compound & symmetry & system & theory & remark & result \\
\hline
SnInCu₆ & P6̄m2 & - & DFT (r2SCAN) & - & E_f 0.01 eV per atom \\
In₄Sb₃Bi & P4̄3m & - & DFT (PBEsol) & without LO-TO splitting & highest Γ-point phonon frequency 168 cm^-1 \\
CuHf₂As₄ & P4̄m2 & - & MACE-MPA-0 (machine-learned potential) & - & bulk elastic modulus 121 GPa \\
GaAgMg₂Se₄ & I4̄2m & applied [100]–[001] shear of +1.12% & DFT (r2SCAN) & - & ε(0) 8.0 \\